Calculated properties

| Formula | Case | Method | Minimum Ti–H separation [Å] |
|---|---|---|---|
| single titanium atom on free-standing graphene with a four-atom vacancy centred on one C with its three neighbours, its 6 edge atoms each bonded to one H | at its energetically most favourable site | r2SCAN+rVV10 | 2.16 |